DFT-r2SCAN gives MAX-phase GaTi2N (element: Ga) a field gradient Vzz at Ga of -14.62 10²¹ V/m², an asymmetry η of the gradient at Ga of 0.00, a quadrupole coupling of ⁶⁹Ga of 60.46 MHz and a quadrupole resonance frequency of ⁶⁹Ga of 30.23 MHz.